Computed values

When lutetium fluoride (space group Pm-3m, cubic) is calculated with HSE, the computed direct band gap is 8.97 eV, the computed band gap including spin-orbit coupling is 8.69 eV and the computed smallest direct gap including spin–orbit coupling (SOC) is 8.69 eV.
We ran r²SCAN on RbScO2 (space group P63/mmc) and found that its computed direct band gap is 4.44 eV.
We ran HSE on Ba3Fe10O20Sn (space group C2/m, monoclinic) and found that its computed direct band gap is 3.79 eV and its computed band gap including spin-orbit coupling is 3.79 eV.
We ran HSE on Cl4Fr2Yb (space group I4/mmm, tetragonal) and found that its computed direct band gap is 2.47 eV, its computed band gap including spin-orbit coupling is 1.84 eV and its computed smallest direct gap including spin–orbit coupling (SOC) is 1.84 eV.